1. electron-induced heterolytic cleavage SiHCl₂Br → SiCl₂Br⁺ + H⁻ in the gas phase: ωB97M-V//ωB97X-D3(BJ) (remark: not checked against measurements) thermochemical threshold energy at 0 K 10.78 eV
2. the gas-phase dissociative electron attachment e⁻ + Si(CH2Ph)Cl3 → SiCl3 + CH2Ph⁻: PBE0-D3(BJ)//ωB97X-D3(BJ) (remark: not checked against measurements) thermochemical threshold energy at 0 K 2.49 eV
3. electron-induced cleavage of a free Ta(OH)₂ molecule into neutral Ta(OH), the OH⁺ fragment ion and 2 outgoing electrons: PBE0-D3(BJ)//ωB97X-D3(BJ) (remark: not checked against measurements; a ground state's spin is unsure) thermochemical threshold energy at 0 K 18.74 eV
4. gas-phase EI fragmentation pathway Hf(NCO)₃ + e⁻ → [Hf(NCO)₂]⁺ + NCO + 2e⁻: ωB97M-V//ωB97X-D3(BJ) (remark: not checked against measurements) thermochemical threshold energy at 0 K 12.39 eV
5. the gas-phase ion-pair formation e⁻ + CF3CF=CHF → CF3CFCF⁺ (rearranged) + H⁻ + e⁻, parent molecule: (Z)-1,2,3,3,3-pentafluoropropene: r²SCAN-D4//ωB97X-D3(BJ) (remark: not checked against measurements) thermochemical threshold energy at 0 K 11.33 eV
6. gas-phase negative ion formation via e⁻ + SiF₂Cl → SiFCl⁻ + F: B2GP-PLYP-D3(BJ)//ωB97X-D3(BJ) (remark: not checked against measurements) thermochemical threshold energy at 0 K 3.85 eV
7. dissociative electron attachment to gas-phase ZrF₃(OH) producing ZrF₃⁻ and OH: r²SCAN-D4//ωB97X-D3(BJ) (remark: not checked against measurements) thermochemical threshold energy at 0 K 4.59 eV
8. gas-phase dissociative electron attachment e⁻ + RhCp(CO)(SMe2) → RhCp(SMe2)⁻ + CO: ωB97M-V//ωB97X-D3(BJ) (remark: not checked against measurements; far from the other functionals) thermochemical threshold energy at 0 K 1.53 eV
9. the gas-phase dissociative ionization e⁻ + Cr(CO)4 → Cr(CO)3⁺ + CO + 2 e⁻: ωB97M-V//ωB97X-D3(BJ) (remark: far from the other functionals) thermochemical threshold energy at 0 K 6.97 eV
10. gas-phase dissociative electron attachment e⁻ + Al(CH2SiMe3)Cl2 → AlCl2 + CH2SiMe3⁻: r²SCAN-D4//ωB97X-D3(BJ) (remark: not checked against measurements) thermochemical threshold energy at 0 K 2.70 eV
11. the gas-phase dissociative ionization e⁻ + MnF2 → MnF + F⁺ + 2 e⁻: PBE0-D3(BJ)//ωB97X-D3(BJ) (remark: not checked against measurements) thermochemical threshold energy at 0 K 22.85 eV
12. the gas-phase dissociative electron attachment e⁻ + VEtCl3 → VCl3 + C2H5⁻: PBE0-D3(BJ)//ωB97X-D3(BJ) (remark: not checked against measurements) thermochemical threshold energy at 0 K 2.02 eV
13. the gas-phase dissociative electron attachment e⁻ + BMe(OEt) → B(OEt) + CH3⁻: r²SCAN-D4//ωB97X-D3(BJ) (remark: not checked against measurements) thermochemical threshold energy at 0 K 2.68 eV
14. gas-phase dissociative ionization e⁻ + SiH(OMe) → Si(OMe) + H⁺ + 2 e⁻: CCSD(T)//ωB97X-D3(BJ) (remark: not checked against measurements) thermochemical threshold energy at 0 K 16.78 eV
15. gas-phase negative ion formation via e⁻ + IrS₂ → IrS⁻ + S: r²SCAN-D4//ωB97X-D3(BJ) (remark: not checked against measurements) thermochemical threshold energy at 0 K 2.44 eV
16. gas-phase dissociative ionization e⁻ + EtNH2 → NH2CH2CH2 + H⁺ + 2 e⁻, parent molecule: ethylamine: CCSD(T)//ωB97X-D3(BJ) thermochemical threshold energy at 0 K 17.91 eV